* Ag₃SnP₇(001) surface (space group P2₁/m, #11), terminated by 3 Ag over 3 P: r²SCAN surface energy γ 0.5 J/m^2